Simulation summary

Sn₄GeSeTe₄(11-20) in R3m (6.5 Å thick layer) was studied in WC, where its ionization potential equals 4.73 eV.
The (10-10) surface of TiCrC2 in R-3m (5.1 Å film) was studied in DFT-PBE (remark: doubtful), where its mean nearest-neighbour distance equals 1.905 Å, its film thickness (nucleus to nucleus) equals 4.521 Å and its shortest nearest-neighbor distance equals 1.778 Å.
HfSiN₂O in Cm was studied in DFT-PBE, where its electron effective mass m* equals 1.10 m_0.
A (001)-oriented slab of tantalum boride TaB (~8 Å thick) was studied in DFT-PBEsol, where its density of states N(E) averaged over approximately E_F ± 0.2 eV equals 0.254 states/eV per atom.
A 2D form of BiSbSe₃ in R3m (3 monolayers) was studied in r²SCAN+D4 (remark: doubtful), where its E_vac − E_CBM equals 4.92 eV.
The (100) surface of MgSiO3 in C2/m (18.5 Å film) was studied in vdW-DF, where its ionization potential equals 7.84 eV.
Al₅GaP₂As₄ in Cm was studied in DFT-r2SCAN (remark: doubtful: it includes the strain energy of another functional's geometry), where its mixing enthalpy with respect to Imm2 Ga₃PAs₂ and Imm2 Al₃PAs₂ equals 3.602 meV per atom.
A (110)-oriented slab of tantalum carbide TaC (~9 Å thick, outermost Ta replaced by Hf) was studied in DFT-PBE, where its density of states N(E) averaged over approximately E_F ± 0.2 eV equals 0.378 states/eV per atom.
Within MACE-MPA-0 (machine-learned potential), a Ti_Na center in intermetallic NaBi in P4/mmm (sublattice concentration 1/16) is found to have a ΔE_sub of 1.13 eV.
Within DFT-PBEsol, CoCu in P4/mmm is found to have a direction-averaged ρλ of 6.601 10⁻¹⁶ Ω m², an in-plane ρλ product of 6.127 10⁻¹⁶ Ω m² and a ρ_0 × λ (∥ c) of 7.809 10⁻¹⁶ Ω m².
SeS(001) in P4/mmm (16.5 Å thick layer) was studied in vdW-DF2, where its density of states N(E) averaged over approximately E_F ± 0.2 eV equals 0.454 states/eV per atom.
L10 PdNi in P4/mmm was studied in DFT-r2SCAN, where its calculated bandgap energy equals 0.00 eV.